## SnSe2O6 (Pa-3)
PBE0@PBE results
theoretical widest gap near the Fermi level: 5.422 eV
theoretical gap between filled and empty levels: 5.422 eV